Computed values

When Ag3 Bi4 La3 (I-43d) is calculated with r2SCAN+rVV10 shifted to the HSE06 gap, the RI (long-wavelength limit) is 4.78, the optical permittivity ε_opt is 22.8, the refractive index at 589 nm is 4.81, the direct absorption onset at α = 1 μm⁻¹ is 1.01 eV, the calculated optical absorption onset relative to Eg is 0.26 eV and the direct absorption onset at α = 10 μm⁻¹ is 1.31 eV.

When CuMg30MnO32 (P4/mmm) is calculated with r2SCAN+U, the Mn quadrupolar coupling magnitude is 0.824 MHz and the highest-frequency Mn NQR line is 0.247 MHz.

When Al2 C1 Co1 Nb3 (Fd-3m) is calculated with DFT-r2SCAN, the Co quadrupolar coupling magnitude is 47.5 MHz, the highest-frequency Co NQR line is 10.2 MHz, the Vzz(Al) is 0.47 ×10²¹ V/m², the Al-site field-gradient asymmetry parameter is 0.00, the Al quadrupolar coupling magnitude is 1.65 MHz and the highest-frequency Al NQR line is 0.496 MHz.

When F4 Ge1 Mg1 (C2) is calculated with r2SCAN+rVV10, the bulk modulus is 28 GPa.

When Co1 P2 Ru1 Sc1 (I-4m2) is calculated with DFT-r2SCAN, the Vzz(P) is 3.35 ×10²¹ V/m² and the P-site field-gradient asymmetry parameter is 0.47.

When Ba4 O1 Rh1 (Cmcm) is calculated with DFT-r2SCAN, the ΔEf is -0.96 eV atom⁻¹.

We ran r2SCAN+rVV10 on Cu1 Ni1 Te2 (P-4m2) and found that its electron occupation of the 3d subshell per copper atom is 9.7, its Cu 3d-band center vs. EF (occupied states) is -3.26 eV, its electron occupation of the 3d subshell per nickel atom is 8.9, its Ni 3d-band center vs. EF (occupied states) is -1.76 eV, its electron occupation of the 5s subshell per tellurium atom is 1.9 and its Te 5s-band center vs. EF (occupied states) is -11.63 eV.

We ran DFT-r2SCAN on half-Heusler ScNiSb (F-43m) and found that its first-order pressure coefficient of the electronic gap is 4.0 meV/GPa, its calculated hydrostatic deformation potential of the gap (dE_g/dlnV) is -0.45 eV, its calculated aV (lowest direct gap) is -1.77 eV and its modulus of hydrostatic compression is 113 GPa.

When Mn1 Ta1 (Pm-3m) is calculated with DFT-r2SCAN, the stiffness coefficient c11 is 505 GPa, the stiffness coefficient c12 is 129 GPa and the stiffness coefficient c44 is 100 GPa.

We ran DFT-r2SCAN on V3GaAl (C2/m) and found that its resistivity–mean free path product along the worst axis is 54.5 ×10⁻¹⁶ Ω m².

When BaIr2SnSb (P21/m) is calculated with DFT-r2SCAN, the resistivity–mean free path product along the worst axis is 39.9 ×10⁻¹⁶ Ω m².

When MoPt2-type VPt2 is calculated with DFT-r2SCAN, the colour parameter L* is 83, the colour parameter a* is 1, the color parameter b* is -2 and the metric chroma C*ab is 3.

We ran DFT-r2SCAN on Ag4InGa (Cmcm) and found that its interband ε2 at 0.5 eV is 74, its interband ε2 at 0.75 eV is 58, its interband ε2 at 1 eV is 47, its interband ε2 at 1.25 eV is 41, its interband ε2 at 1.5 eV is 39 and its interband ε2 at 2 eV is 24.

We ran r2SCAN+rVV10 on K2PdI4 (potassium tetraiodopalladate) (I4/mmm) and found that its mean Bader charge on potassium atoms is 0.84 e, its mean Bader charge on palladium atoms is 0.17 e and its mean Bader charge on iodine atoms is -0.46 e.

We ran DFT-r2SCAN on MnInCrSe3 (Cmcm) and found that its DOS at EF is 0.18 per eV per atom.

We ran r2SCAN+rVV10 shifted to the HSE06 gap on Na2PtBr6 (sodium hexabromoplatinate(IV)) (R-3) and found that its ordinary refractive index at 589 nm is 2.33 and its c-axis refractive index at 589 nm is 2.38.